DFT results

Formula & Symmetry & Case & Functional & Remark & Surface energy per unit area [J m-2] \\
\hline
Mg1 Te3 Zn2(100) & I$\bar{4}$m2 & t$_{film}$ = 10.9 Å & LDA & doubtful: it includes the strain energy of another functional's geometry & 0.47 \\
Br1 Cs1 O3(11$\bar{2}$0) & R3m & t$_{film}$ = 6.4 Å & MS1 & doubtful: it includes the strain energy of another functional's geometry & 0.15 \\